1. PbTe (space group Fm-3m), constrained to the SnTe lattice: PBEsol0 calculated band gap 1.2 eV; vs experiment: unstrained PbTe (Fm-3m): band gap 0.32 eV (direct)
2. CoNi7Al8 (space group Pmmm), -1% isotropic strain within the (001) plane: GGA-PBEsol calculated band gap 0.0 eV